LAK on r2SCAN geometries gives a Zn atom (bonded to 4 O; 3.45 Å from the defect) at an O vacancy (charge 0; the missing O was bonded to 2 In, 1 Ga and 1 Zn; nearest metals Ga at 1.4 Å, Zn at 1.6 Å, In at 2.5 Å, In at 2.9 Å and Ga at 3.1 Å) in underdense amorphous InGaZnO$_4$ of density 5.53 g/cm³ (remark: such values missed their lab check; a learned potential made the glass; the sign means little, as η is near 1) a quadrupole coupling C_Q of ⁶⁷Zn of 20.4 MHz.